Calculations on Ag at the Σ7 symmetric tilt GB with (321) boundary plane and [-111] rotation axis in fcc Ir (substituting for Ir 2.5 Å from the boundary plane, one solute atom per 0.83 nm²) with r2SCAN (remark: this method missed its lab check) yield a segregation energy from a substitutional site in bulk Ir (negative if bound) of -0.17 eV.